[HISS] an O vacancy near the interface of SiO2 on the polar faces of 4H-SiC (model 3), 0.6 Å into the amorphous SiO2 from interface 2, the C face, (000-1), of 4H-SiC against SiO2, at a site bonded to 1 C + 1 Si (remark: one site in one model; shallow levels aren't counted): energetically favoured defect charge q throughout the energy gap of 4H-SiC = 0.00 e